Simulation summary

Crystal & Space group & Theory & Remark & Hole eff. mass (directional harmonic avg.) [m0] \\
\hline
Pb2HfTiO6 & Pmm2 & r²SCAN & doubtful & 0.563 \\
WMoSe$_3$Te & P3m1 & LDA & doubtful: the gap is so narrow that the bands may be inverted & 1.202 \\